Simulation summary

- scheelite SrWO4 [I41/a]: r2SCAN+U mean atomic volume 14.7 Å³/atom
- KTaN2 [Cmce]: r2SCAN meta-GGA net magnetization 0.00 μ_B/atom